DFT-r2SCAN predicts that amorphous MgSiO$_3$ with one added Mo atom (q = +4, ensemble mean over amorphous models, lowest-energy site in each) (remark: this method missed its lab check; a learned potential made the glass) has a distance between Mo and the closest atom of 1.97 angstrom.